LaRbO2 in R-3m by r²SCAN -> density 5.38 g/cm³, energy above competing phases -102 meV/atom, cohesive energy 5.42 eV/atom
Bi2ScS4Br in Pnma by r2SCAN+rVV10 -> density 5.46 g/cm³, energy above competing phases 44 meV/atom, cohesive energy 3.92 eV/atom
ordered Zr0.25Ti0.75 in P6/mmm by r²SCAN -> density 5.13 g/cm³, energy above competing phases 34 meV/atom, cohesive energy 4.90 eV/atom, states at Fermi level 0.76 per eV per atom
ordered inverse spinel zinc orthotitanate by r²SCAN -> density 5.33 g/cm³, energy above competing phases 12 meV/atom, cohesive energy 5.05 eV/atom; vs measured: Zn2TiO4 (spinel, Fd-3m): density = 5.12 g/cm³
Ag2CO3 (silver carbonate) in P21/m by optB86b-vdW -> density 6.10 g/cm³, energy above competing phases -54 meV/atom; vs measured: density = 6.077 g/cm³ (monoclinic, 293 K)
Sn2Au7Rb4 in R-3m by r²SCAN -> density 8.22 g/cm³, energy above competing phases -24 meV/atom, cohesive energy 2.96 eV/atom, states at Fermi level 0.25 per eV per atom
SiAs4Se8 in F-43m by r2SCAN+rVV10 -> density 4.91 g/cm³, energy above competing phases 49 meV/atom, cohesive energy 3.15 eV/atom
Ag2SiF6 in C2/m by r²SCAN -> density 5.08 g/cm³, energy above competing phases -45 meV/atom, cohesive energy 4.18 eV/atom